Calculated properties

Within rev-vdW-DF2, CH3CH* → CH3* + CH* on Al-terminated RuAl(100) (remark: this method missed its lab check) is found to have a reaction barrier measured from the adsorbed reactant of 1.51 eV. the surface reaction CFO_ads → CO_ads + F_ads on single-crystal Mo(110) was studied in r2SCAN+rVV10//rev-vdW-DF2 (remark: the same calculation in rev-vdW-DF2 missed its lab check), where its reaction barrier measured from the adsorbed reactant equals 0.23 eV. Within RPBE//rev-vdW-DF2, the surface reaction CH3CNHCH_ads → CH3CNHC_ads + H_ads on single-crystal Ru(0001) is found to have a reaction barrier measured from the adsorbed reactant of 0.66 eV. dissociation of adsorbed NH3 into NH2* and H* on Si-terminated CoSi2(111) was studied in rev-vdW-DF2 (remark: this method missed its lab check; a stray imaginary mode, so a lower structure may lie near), where its reaction barrier measured from the adsorbed reactant equals 0.94 eV and its E_TS relative to the gas-phase reactant equals 0.07 eV.